First-principles data

formula & symmetry & system & functional & remark & result \\
\hline
the first transition state in the aqueous cleavage of the V-O bond of VO(OH)2-OVO(OH)2 (a cluster model of V2O5) by HF & - & 3 further explicit waters, etchant at 1 mol/L, a path on which the metal first binds the new group; at this point: V-F forms & ωB97M-V/SMD//B3LYP-D4 & - & Wiberg bond order (WBO) of the vanadium–oxygen bond to the leaving group 0.79; IAO net charge q(V) of the central atom 1.50 e; leaving O atom charge (IAO) -0.72 e; Wiberg index for the partially formed V-F bond 0.09 \\
baddeleyite (zirconium dioxide) & - & Ge substituting for Zr (Ge(Zr)), in its lowest form at each charge & HSE & not checked against measurements & ΔE_form at ε_vol = -1.5% (hydrostatic), q = -2, EF at VBM 190 meV; ΔE_form at ε_vol = +1.5% (hydrostatic), q = -2, EF at VBM -157 meV; ΔE_form (-2% biaxial strain, (001) plane, q = -2, EF at VBM) 396 meV; ΔE_form (+2% biaxial strain, (001) plane, q = -2, EF at VBM) -373 meV; formation energy change ΔE_form at the VBM for defect charge -2 (uniaxial stress ∥ [100], -1% strain) 131 meV; formation energy change ΔE_form at the VBM for defect charge -2 (uniaxial stress ∥ [100], +1% strain) -132 meV \\
gas-phase oxidative addition of SiH2Cl2 to IrH(CO)3 to form IrH2(SiHCl2)(CO)3 & - & - & PBE0-D3(BJ)//ωB97X-D3(BJ) & the same calculation in ωB97M-V missed its lab check on transition metals' reaction enthalpies & reaction enthalpy ΔHr (298 K) -133.2 kJ mol⁻¹ \\
gas-phase ion-pair formation e⁻ + NtBu → (CH3)2CN⁺ (rearranged) + CH3⁻ + e⁻ & - & parent molecule: tert-butylnitrene & B2GP-PLYP-D3(BJ)//ωB97X-D3(BJ) & not checked against measurements & thermochemical threshold at 0 K 6.85 eV \\
indium gallium oxide (amorphous, 1 In per 2 Ga) & - & Ga atom (bonded to 4 O; 3.92 Å from the defect) at interstitial H (charge -1; as a hydroxyl; nearest metals Ga at 2.5 Å, In at 2.6 Å, Ga at 2.6 Å, In at 2.8 Å and Ga at 2.9 Å) & HSE06 on r2SCAN geometries & such values missed their lab check; a learned potential made the glass; metals trap two of the electrons, and in HSE06 such forms are almost never as stable as charge +1; includes a lasting rearrangement of the glass & nuclear quadrupole coupling constant C_Q of ⁷¹Ga 8.2 MHz \\
gas-phase reaction BiHCl2 → BiCl2 + H & - & - & a collision-limit estimate on ωB97M-V//PBE0-D3(BJ) & not checked against measurements & upper bound on log10(k∞/s⁻¹) at 200 °C -7.9; upper bound on log10(k∞/s⁻¹) at 300 °C -3.7; upper bound on log10(k∞/s⁻¹) at 400 °C -0.7 \\
zinc-blende GeSi & F-43m & Ga on Si's site, ordered model, charge -1, no free-carrier scattering, 1e20 defects/cm³ & HSE06 (partly with r2SCAN force constants) + T-matrix and Boltzmann transport & the same calculation in r2SCAN missed its lab check on dopants that give free carriers; the real, disordered material conducts heat much less well & κL reduction at 300 K 44 %; increase in thermal resistivity at 300 K 5.9 m K/kW \\
reaction Al(CH3CH(CH2)CH3)* + H* → Al* + CH3CH(CH3)CH3* on Al-terminated Al3Ta(110) & - & - & harmonic transition-state theory on r2SCAN+rVV10//rev-vdW-DF2 & the same calculation in rev-vdW-DF2 missed its lab check on barriers & 300 °C reverse rate constant per site at unit coverages, log10(k/s⁻¹) -4.6 \\